Calculations on rhombohedral Li₃Fe₂(PO₄)₃ (for T = 600 K) with r2SCAN+U yield a frequency below which heat is carried (50%) of 66 cm-1 and a frequency below which heat is carried (90%) of 189 cm-1.
With r2SCAN meta-GGA, we obtain for BiMgO₃ [R3] (for T = 600 K) a frequency below which heat is carried (50%) of 41 cm-1 and a frequency below which heat is carried (90%) of 183 cm-1.
Calculations on Ba2LuRuO6 [Fm-3m] (at 600 K) with r2SCAN meta-GGA yield a frequency below which heat is carried (50%) of 71 cm-1 and a frequency below which heat is carried (90%) of 188 cm-1.
Calculations on NdPS [Pnma] (at 300 K) with r2SCAN meta-GGA yield a frequency below which heat is carried (50%) of 63 cm-1 and a frequency below which heat is carried (90%) of 140 cm-1.
With r2SCAN+U, we obtain for CoMnO3 [R-3] (at 600 K) a frequency below which heat is carried (50%) of 95 cm-1 and a frequency below which heat is carried (90%) of 221 cm-1.
Calculations on CuAlP2S6 [R3] (at 600 K) with r2SCAN+rVV10 yield a frequency below which heat is carried (50%) of 45 cm-1 and a frequency below which heat is carried (90%) of 98 cm-1.
With r2SCAN meta-GGA, we obtain for La₃ScO₆ [R3̄] (for T = 600 K) a frequency below which heat is carried (50%) of 48 cm-1 and a frequency below which heat is carried (90%) of 122 cm-1.
With r2SCAN+rVV10, we obtain for Ga₂Te₃ [Cc] (for T = 600 K) a frequency below which heat is carried (50%) of 30 cm-1 and a frequency below which heat is carried (90%) of 67 cm-1.